DFT results

intermetallic TiVMoPt (space group F-43m) | PET-MAD-S 1.6 (machine-learned potential) | Hill-averaged shear modulus GH: 74.89 GPa | VRH-averaged elastic modulus E: 200.0 GPa | elastic stiffness constant C11: 277.1 GPa | elastic stiffness constant C12: 165.0 GPa | elastic stiffness constant C44: 90.90 GPa | polycrystalline Poisson's ratio ν (Hill average): 0.335
RbMnCl3 (rubidium manganese chloride) (space group P4/mbm) | PET-OMat-S (machine-learned potential) (remark: not the ground state) | Hill-averaged shear modulus GH: 15.79 GPa | VRH-averaged elastic modulus E: 40.76 GPa | elastic stiffness constant C11: 52.71 GPa | elastic stiffness constant C12: 20.42 GPa | elastic stiffness constant C13: 23.21 GPa | elastic stiffness constant C33: 53.33 GPa
HfH2S2 (space group C2/m) | rev-vdW-DF2 | Hill-averaged shear modulus GH: 12.08 GPa | VRH-averaged elastic modulus E: 29.13 GPa | polycrystalline Poisson's ratio ν (Hill average): 0.206
ordered In0.5GaAl0.5Se3 (space group C2/c) | PET-OMat-S+D3(BJ) (machine-learned potential) | Hill-averaged shear modulus GH: 24.73 GPa | VRH-averaged elastic modulus E: 64.64 GPa | polycrystalline Poisson's ratio ν (Hill average): 0.307 | polycrystalline longitudinal sound velocity: 4.094 km/s | transverse elastic wave velocity in the polycrystal: 2.162 km/s | Debye temperature (elastic): 250.5 K
SrCaRuH6 (strontium calcium ruthenium hydride) (space group F-43m) | PBEsol | Hill-averaged shear modulus GH: 36.60 GPa | VRH-averaged elastic modulus E: 90.20 GPa | largest normal-mode wavenumber at the simulation cell's Brillouin-zone center: 1797 cm-1 | excess enthalpy over a mechanical mixture of Fm-3m Sr2RuH6 and Fm-3m Ca2RuH6: 10.99 meV atom⁻¹ | polycrystalline Poisson's ratio ν (Hill average): 0.232 | polycrystalline longitudinal sound velocity: 5.149 km/s
Sn2SbTeSe3 (space group C2) | SevenNet-0 (machine-learned potential) | Hill-averaged shear modulus GH: 7.86 GPa | VRH-averaged elastic modulus E: 21.31 GPa | largest normal-mode wavenumber at the simulation cell's Brillouin-zone center: 159.7 cm-1 | excess enthalpy over a mechanical mixture of Fdd2 Sn2SbSe4 and Fdd2 Sn2SbTe4: -6.100 meV atom⁻¹ | polycrystalline Poisson's ratio ν (Hill average): 0.356 | polycrystalline longitudinal sound velocity: 2.525 km/s